Simulation summary

[r2SCAN] Sc2Pd2Au (C2/c): unscreened Drude ħω_p = 3.31 eV, minimum unscreened ħω_p over polarizations = 2.41 eV, energy of the lowest-lying plasmon = 11.31 eV, plasmonic FOM (−Re ε/Im ε) at 633 nm = 0.02, αs (opaque sample) = 45 %, VLT (10 nm film) = 32 %